First-principles data

| formula | symmetry | method | lowest optical phonon frequency ω$_{opt}$(Γ) [1/cm] | highest zone-centre phonon wavenumber with the longitudinal-optical (LO) correction [1/cm] |
|---|---|---|---|---|
| NaIrS$_{2}$ | P6$_{3}$/mmc | r2SCAN+rVV10 | 27 | 356 |
| copper cadmium germanium sulfide | Pc | r2SCAN+rVV10 | 51 | 392 |